First-principles data

1. TmRuB2 (Pnma): DFT (r2SCAN) interband ε2 (3 eV) 13, interband ε2 (5 eV) 10
2. FePtP (P4/nmm): DFT (r2SCAN) interband ε2 (0.5 eV) 44, interband ε2 (0.75 eV) 37, interband ε2 (1 eV) 33, interband ε2 (1.25 eV) 25, interband ε2 (1.5 eV) 20, interband ε2 (2 eV) 17
3. tetragonal Sr₄LaAg₅ (P4/mmm): DFT (r2SCAN) interband ε2 (3 eV) 6.5, interband ε2 (5 eV) 4.0
4. orthorhombic Ru₂Rh₃Pt (Cmcm): DFT (r2SCAN) interband ε2 (0.5 eV) 233, interband ε2 (0.75 eV) 139, interband ε2 (1 eV) 103, interband ε2 (1.25 eV) 81, interband ε2 (1.5 eV) 62, interband ε2 (2 eV) 33
5. orthorhombic Hf₃Ru₄Sn (Pmmm): DFT (r2SCAN) interband ε2 (0.5 eV) 31, interband ε2 (0.75 eV) 27, interband ε2 (1 eV) 22, interband ε2 (1.25 eV) 24, interband ε2 (1.5 eV) 26, interband ε2 (2 eV) 19
6. Sr2Au3ZnIn4 (P-4m2): DFT (r2SCAN) interband ε2 (0.5 eV) 51, interband ε2 (0.75 eV) 27, interband ε2 (1 eV) 28, interband ε2 (1.25 eV) 20, interband ε2 (1.5 eV) 18, interband ε2 (2 eV) 17
7. HfVInC (P63mc): DFT (r2SCAN) interband ε2 (3 eV) 12, interband ε2 (5 eV) 13
8. monoclinic Na₂HfSnSe₄ (P2/m): r2SCAN+rVV10 interband ε2 (3 eV) 3.8, interband ε2 (5 eV) 9.0